DFT results

| compound | method | remark | result |
|---|---|---|---|
| MgAu(110)/MgF₂(110) | r2SCAN+rVV10 | this method failed a lab check: work of separation | interface separation energy 0.60 J m⁻² |
| Cmcm ZrGe2(021) on Pnma Co2Si(101) | r2SCAN+rVV10 | - | interface separation energy 3.47 J m⁻²; d_min (film–substrate) 2.25 Å; CPD -0.29 eV |
| fcc Co(100)/β-W(100) | r2SCAN+rVV10 | - | interface separation energy 5.70 J m⁻²; d_min (film–substrate) 2.41 Å; CPD -0.71 eV |
| P-4m2 AlGaAs2(100) [zincblende (110)] on P-4m2 Si3Ge(112) [diamond structure (110)], fit 2 | r2SCAN+rVV10 | - | interface separation work (W_sep) 2.49 J m⁻²; closest approach of atoms across the junction 2.38 Å; interface dipole Δ -0.42 eV |
| MoN(11-20)/Sm(0001) | r2SCAN+rVV10 | - | interface separation energy 3.82 J m⁻²; d_min (film–substrate) 2.26 Å; CPD 0.97 eV |
| RbDyO₂(0001)/TiO₂(100) [P4₂/mnm] | r2SCAN+rVV10 | - | interface separation energy 0.48 J m⁻²; d_min (film–substrate) 2.98 Å; interface dipole Δ -3.88 eV |
| Mo₂C(101)/ZrB₂(10-11) | r2SCAN+rVV10 | - | interface separation energy 4.20 J m⁻²; d_min (film–substrate) 1.61 Å; CPD 0.21 eV |
| C2/m Al2O3(100) on Pnma LaLuO3(100) | r2SCAN+rVV10 | - | interface separation energy 1.28 J m⁻²; d_min (film–substrate) 1.86 Å; interface dipole Δ 1.03 eV |
| cubic HfO₂(110)/AlSb(110) | r2SCAN+rVV10 | - | interface separation energy 1.32 J m⁻²; d_min (film–substrate) 1.76 Å; interface dipole Δ -2.56 eV |
| Zr₃Te(100)/AlB2-type YSi₂(10-10) | r2SCAN+rVV10 | - | interface separation energy 2.99 J m⁻²; d_min (film–substrate) 2.68 Å; CPD -1.33 eV |
| AlAs(110)/cubic GaN(110) | r2SCAN+rVV10 | - | interface separation energy 1.75 J m⁻²; d_min (film–substrate) 1.85 Å; interface dipole Δ 0.18 eV |
| P21/m Pt6Si5(001) on I-42m Zr3GeO8(101) | r2SCAN+rVV10 | this method failed a lab check: work of separation | interface separation energy 1.90 J m⁻² |